Calculated properties

crystal  system  theory  remark  principal ²⁷Al hyperfine value (smallest in size) [MHz]  principal ²⁷Al hyperfine value (middle in size) [MHz]  principal ²⁷Al hyperfine value (largest in size) [MHz]
θ-aluminum(III) oxide  aluminum vacancy defect (Vac_Al), charge -1, spin 1, on the Al site with 4 O at a mean 1.77 Å, about C2h symmetry, nucleus: Al with 4 O at 1.75 to 1.80 Å, 3.12 Å from the atom with the most spin, mean of 4 alike  HSE06  the isotropic part lacks core polarization  0.03  -0.81  -0.85